First-principles data

Q: What does PBEsol give for a (101) slab of manganese aluminum (I4₁/amd) (9.9 Å thick film)?
A: The γ_surf is 2.45 J/m².

Q: What does PBEsol give for BaVF₆ (R-3m)?
A: The E_f is -3.32 eV atom⁻¹.

Task: estimate the r2SCAN result for vanadium on the Ta site in TiTaCo₂Al₄ (P4mm) (on 1 of 4 sublattice sites).
Answer: electronic density of states near the Fermi level (within about 0.4 eV) 0.644 states/eV per atom

Q: What does mBJ give for Mg2Cd3SSe4 (Cm)?
A: The calculated bandgap is 2.33 eV.

Q: What does r2SCAN give for a (110) slab of TiNb₂Mo (Fm-3m) (9.1 Å thick film)?
A: The γ_surf is 2.25 J/m².

Q: What does PBEsol give for ZrTiPt₂Si₂ (Pmc2₁)?
A: The bulk modulus K is 202 GPa.

Q: What does HSE06 give for a (110) slab of Zn₂OS (I-42d) (3.5 Å thick film)?
A: The calculated direct band gap is 4.013 eV.

Q: What does MACE-MPA-0 (machine-learned potential) give for Mg_{Ni} in nickel (on 1 of 27 sublattice sites)?
A: The substitution energy is -0.04 eV.

Q: What does LDA give for neutral Va_{Sn} in Ca₆Sn₂O (Fm-3m) (periodic cell with 36 atoms) (remark: doubtful: the moment doesn't fit the electron count, so bands are partly filled on this k-mesh)?
A: The calculated gap between the highest occupied and lowest unoccupied levels is 0.000 eV.

Task: estimate the MACE-MPA-0 (machine-learned potential) result for K substituting for Ba (14-fold site) in Ba5P4 (Cmce) (1 in 20).
Answer: substitution energy 0.75 eV

Task: estimate the r2SCAN result for Rb4K2AsP (C2/m).
Answer: E_f -0.38 eV atom⁻¹

Task: estimate the AM05 result for YCu₂O₄ (I4₁/a) (remark: doubtful: the run may have ended in a false, metastable or unconverged electronic or spin state).
Answer: total magnetic moment per atom 0.00 μB per atom

Task: estimate the r2SCAN result for ZrVAg₂Ga₄ (P4mm) (remark: doubtful: the cells may be in different spin or electronic states, so their differences needn't come from the stated change).
Answer: cell volume per atom 16.9 Å3/atom

Task: estimate the PBEsol result for Cr_{Sc} in wolframite-type scandium tantalate (on 1 of 4 sublattice sites).
Answer: total spin magnetic moment of the cell 3 μ_B and largest single-site spin moment (m_max) 2.487 μ_B

Task: estimate the PBEsol result for CoPd2Ni5 (Immm).
Answer: E_f 0.07 eV atom⁻¹

Q: What does HISS give for Ca_{Ga} (site 2 of 2) in SrGa₄O₇ (C2/c) (on 1 of 8 sublattice sites)?
A: The calculated gap between the highest occupied and lowest unoccupied levels is 3.064 eV, the total spin magnetic moment of the cell is 1 μ_B and the largest single-site spin moment (m_max) is 0.822 μ_B.

Q: What does r2SCAN give for a (100) slab of In₃GaAs₂Sb₂ (C2/m) (13.4 Å thick film) (remark: doubtful: it includes the strain energy of another functional's geometry)?
A: The γ_surf is 0.41 J/m².

Q: What does r2SCAN give for NiPtBi₂ (P-3m1)?
A: The cell volume per atom is 21.1 Å3/atom.

Q: What does rVV10 give for a freestanding sheet of InGaS₂Se (Cmc2₁) (1L)?
A: The cleaving energy is 0.35 J/m².

Task: estimate the r2SCAN+rVV10 result for a (010) slab of monoclinic ruthenium tetraphosphide (7.0 Å thick film).
Answer: IP 5.32 eV

Task: estimate the LDA result for neutral Oᵢ in ScNbCo₄ (F-43m) (periodic cell with 24 atoms).
Answer: electronic density of states near the Fermi level (within about 0.4 eV) 1.252 states/eV per atom

Q: What does optPBE-vdW give for neutral Mn_{Se} in CuMn₂InSe₄ (I-42m) (32-atom cell, μ_i = μ_i(pure element)) (remark: doubtful: it includes the strain energy of another functional's geometry)?
A: The E_form is 2.82 eV.

Q: What does vdW-DF2 give for neutral Va_{Cd} (site 4 of 4) in Cd₇Se₅Te₂ (I-4m2) (28-atom cell, μ_i = μ_i(pure element)) (remark: doubtful: it includes the strain energy of another functional's geometry)?
A: The E_form is 1.89 eV.

Q: What does r2SCAN+D3(BJ) give for a freestanding sheet of TeAsCl (P6₃mc) (2 ML) (remark: doubtful)?
A: The IP is 7.25 eV.

Q: What does PBEsol give for La₄BiAs₂Te (P2/m)?
A: The electronic density of states near the Fermi level (within about 0.4 eV) is 0.336 states/eV per atom.

Q: What does SevenNet-0 (machine-learned potential) give for RuCo₃Ni₃ (I4mm)?
A: The cell volume per atom is 11.3 Å3/atom.

Q: What does r2SCAN+D3(BJ) give for Sb_{Ge} in K₃H₂GeNO₃ (P-1) (on 1 of 4 sublattice sites) (remark: doubtful: it includes the strain energy of another functional's geometry)?
A: The substitution energy is 2.63 eV.

Task: estimate the PBEsol result for a (010) slab of Mg₃HfTi₂N₆ (C2/m) (13.8 Å thick film).
Answer: calculated bandgap 0.65 eV

Task: estimate the PBEsol result for neutral Ga_{In} (site 1 of 2) in ordered In₀.₆Ga₀.₄N (Imm2) (30-atom cell, μ_i = μ_i(pure element)).
Answer: E_form -1.06 eV

Q: What does r2SCAN give for Si_{C} (next to 6 Zr) in ordered Hf₀.₅Zr₁.₅C (P-3m1) (on 1 of 12 sublattice sites) (remark: doubtful: the average over energy may be far from the value at the Fermi level itself, and can even change the other way)?
A: The electronic density of states near the Fermi level (within about 0.4 eV) is 0.724 states/eV per atom.

Q: What does BEEF-vdW give for neutral Va_{Te} (site 2 of 2) in Bi₃Te₂Se (P-3m1) (periodic cell with 36 atoms)?
A: The calculated gap between the highest occupied and lowest unoccupied levels is 0.058 eV.

Task: estimate the optB86b-vdW result for GeBi₂S₄ (R-3m).
Answer: conduction-band effective mass 0.23 m0